Formula; Case; Functional; Remark; Magnetic moment of the Mn impurity [μB]
Mn substituting for Cu at the Σ5 (310)[001] symmetric tilt grain boundary in θ-CuAl2; 1.1 solute atoms per nm²; DFT (r2SCAN); "may include another fault beside the boundary; the solute's site lies off the boundary plane; the functionals differ on the solute's moment"; 2.74